Ba2Sr2MoRuO8 (space group Amm2, orthorhombic) by PET-OMat-S (machine-learned potential) -> maximum phonon frequency at Γ (simulation cell) 659.9 cm-1, formation energy referenced to the I4mm phases of BaSrRuO$_{4}$ and BaSrMoO$_{4}$ -7.345 meV atom⁻¹
CrMoO6 (space group Pm) by PET-OMAD-S+D3(BJ) (machine-learned potential) -> maximum phonon frequency at Γ (simulation cell) 1041 cm-1